First-principles data

[DFT (LDA)] rock-salt CdS (space group Fm-3m, no. 225), initial structure: rock salt (remark: doubtful: it includes the strain energy of another functional's geometry): energy relative to zinc blende = 55.36 meV atom⁻¹
[MS2] wurtzite GaP (space group P63mc): energy relative to zinc blende = 8.43 meV atom⁻¹